- GeO8Si2Sn (space group Immm): PBEsol mean electron mass 0.30 m_e
- BaC4N4S4Sr (space group C2): SCAN mean electron mass 1.66 m_e
- BiGeScTe4 (space group R3m): r²SCAN mean electron mass 0.36 m_e
- Mo2S3Se3W (space group Cm): PBE (remark: doubtful) mean electron mass 0.63 m_e
- 3R-tungsten disulfide, two-dimensional (2D) nanosheet, layer count 1: r²SCAN+D3(BJ) mean electron mass 0.30 m_e
- AgAlSeS (space group I212121): WC mean electron mass 0.16 m_e
- BiLi2O6Sb (space group R3): vdW-DF-cx mean electron mass 0.42 m_e
- Mg2N6Si3Zn (space group P31m): PBE mean electron mass 0.27 m_e
- GeO6PbTi2 (space group I4mm): PBEsol+U mean electron mass 0.38 m_e
- ordered InSe0.5S0.5 (space group P-3m1): revPBE+D3(BJ) mean electron mass 0.11 m_e
- K4Ag2SbAs (space group Amm2): PBEsol mean electron mass 0.27 m_e
- ordered In0.5Ga0.5S (space group Pmn21): PBE mean electron mass 0.26 m_e
- cubic barium titanate: r²SCAN mean electron mass 0.62 m_e; vs measured: BaTiO3 (phase not stated): electron mass = 10 m_e (smallest effective mass, slightly oxygen-deficient)
- CdSSe2Zn2 (space group Cm): GLLB-SC mean electron mass 0.13 m_e
- GeS2Se2Sn (space group Pm): PBE+D3(BJ) (remark: doubtful: the gap is so narrow that the bands may be inverted) mean electron mass 0.40 m_e
- ordered GaTe0.5Se0.5 (space group P3m1): PBE+D3(BJ) mean electron mass 0.08 m_e